We ran DFT-r2SCAN on Nb4BC7 (space group No. 187) and found that its E_f is 0.5 eV/atom.
We ran DFT-HSE06 on W incorporated on the Al sublattice (next to 8 Al and 4 Ti) in TiAl2 (space group No. 141) (1 of 16 replaced) (remark: doubtful: it includes the strain energy of another functional's geometry) and found that its ΔE_sub is 1.0 eV.
When the (100) face of BaAgGaGe2 (space group No. 119) (6.9-Å-thick slab) is calculated with optB86b-vdW (remark: doubtful: it includes the strain energy of another functional's geometry), the surface energy per unit area is 0.8 J/m^2.
When Sb incorporated on the S sublattice (site 6 of 6) in Cd4Hg3S6Se (space group No. 1) (1 of 12 replaced) is calculated with DFT (LDA) (remark: doubtful), the total magnetization of the cell is 0.000 Bohr magnetons and the max. atomic spin moment m_s is 0.000 Bohr magnetons.
We ran DFT-HSE06 on HfGaS (space group No. 129) and found that its DOS near E_F (about ±0.4 eV) is 0.264 states/eV per atom.
When Cd incorporated on the In sublattice in InGa5Sb6 (space group No. 1) (1 of 4 replaced) is calculated with PET-OMat-S (machine-learned potential), the ΔE_sub is 0.3 eV.
When the (10-11) face of VCu2 (space group No. 191) (10.0-Å-thick slab) is calculated with DFT-HSE06, the calculated energy band gap is 0.0 eV.
We ran r2SCAN+SOC on Ba2PtCuZn6 (space group R-3m) (remark: doubtful: it includes the strain energy of another functional's geometry) and found that its E_f is -0.3 eV/atom.